First-principles data

Hg6ZnSeTe6 (space group R3m), +2% uniaxial strain along [0001]
functional: Stillinger-Weber (force field)
energy relative to the unstrained structure: 2.078 meV/atom
axial stress under uniaxial loading (tensile positive): 1.052 GPa

HfMoN2 (space group P4/mmm)
functional: DFT (PBEsol)
density of electronic states g(E) within roughly 0.2 eV on either side of the Fermi level: 0.620 states/eV per atom
average Fermi velocity: 5.292 10⁵ m/s

Hf2TiSiO8 (space group I-4m2), -2.4% uniaxial strain along [110]
functional: AM05
mean atomic volume: 11.3 Å3/atom

Ga2PAs (space group Pmn21), +2% biaxial strain in the (001) plane, other dimensions held
functional: DFT (PBEsol)
conduction-band effective mass: 0.05 m₀

Sr2TiMnO6 (space group Fm-3m), +5.4% shear strain between [001] and [110]
functional: DFT-LDA
net magnetic moment μ: 0.30 Bohr magnetons per atom

hcp Sc (space group P63/mmc)
functional: DFT (PBEsol)
density of electronic states g(E) within roughly 0.2 eV on either side of the Fermi level: 1.910 states/eV per atom
average Fermi velocity: 2.480 10⁵ m/s

Sn2Si4C5Ge (space group P3m1), -1% biaxial strain in the (0001) plane
functional: rev-vdW-DF2
a: 3.136 Å
c-axis length: 19.35 Å
density: 4.862 g/cm^3
⟨dNN⟩: 1.993 Å
minimum first-shell coordination distance d_min of Si: 1.881 Å
longest Si–neighbour distance in the first coordination sphere: 1.920 Å

GaP (space group R-3m), +3.6% biaxial strain in the (0001) plane, other dimensions held
functional: DFT (PBEsol)
energy relative to the unstrained structure: 28.46 meV/atom
mean biaxial stress (tension positive): 5.904 GPa